Simulation summary

formula, system, theory, remark, "core-level Hf 4f7/2 binding energy (from the vacuum level of the adsorbate-free surface, calibrated to one measured line) [eV]"
bare monoclinic-phase HfO2 (001) substrate, "surface Hf atom (bonded to 6 O, and to Cl of the adsorbate; 1.1 Å below the adsorbate-free surface's top heavy atom) beside reacted AlCl3 (split into AlCl2 (on Hf and O) and Cl (on Hf)), θ = 0.95 nm⁻²", HSE06 ΔSCF on r2SCAN+rVV10 geometries, "its lab check passed, but had no case like this; the surface is metastable, as it has a lower form; its calibration, in a metal, may not carry over; other products may be lower; less sure for a transition metal in a compound", 22.24